Simulation summary

(110)-oriented MgZrPdAg surface (F4̄3m), film thickness 4.6 Å by DFT-PBEsol => DOS within ~0.2 eV of EF 0.997 states/eV per atom
SrCa2Ir (Cmcm), (001) surface, 9.2 Å film by DFT-r2SCAN => γ_surf 0.5 J/m^2
Zr₃AlC₂ MAX phase by HSE12s => DOS within ~0.4 eV of EF 0.223 states/eV per atom
Ga₅As₃Sb₂ (Cm), substitutional Ge impurity at the Sb site, substitution level 1/6 by DFT-PBEsol (remark: doubtful) => substitution energy 0.3 eV
(112̄0)-oriented MgCd₂STe₂ surface (P3m1), film thickness 6.6 Å by DFT (LDA) => VBM depth below vacuum 5.8 eV
Ba₂CuAgNi₂F₁₂ (C2) by DFT-PBEsol (remark: doubtful) => net spin moment 0.2 μB/atom
(101̄1)-oriented RuCo₆ surface (R3̄), film thickness 8.3 Å by DFT-r2SCAN => net spin moment 1.9 μB/atom
MgTiAu₄, (010)-oriented film, t_film ≈ 9 Å, surface ∥ parent {001}_tet, Ag replacing the outermost Au by DFT-r2SCAN => DOS within ~0.2 eV of EF 0.707 states/eV per atom
C11b Cr₂Al (I4/mmm) by PBEsol+DMFT => largest long-lived d-shell local moment in the paramagnetic state 0.271 μ_B, maximum short-time (τ = 0) d-shell moment 1.954 μ_B
(001)-oriented Ti₃Cr₂N₅ surface (Immm), film thickness 14.6 Å by DFT-r2SCAN => DOS within ~0.2 eV of EF 0.347 states/eV per atom, spin polarization near EF -19.10 %, largest atomic spin magnetic moment 2.649 μ_B
Zr₂TaNbNi₄Ge₈ (I4mm) by DFT-HSE06 (remark: doubtful: it includes the strain energy of another functional's geometry) => mixing energy relative to ZrNbNi₂Ge₄ and ZrTaNi₂Ge₄ in the P4mm structure 22.80 meV per atom
Zn2Al7 (P-31m) by vdW-DF2 => DOS within ~0.2 eV of EF 0.351 states/eV per atom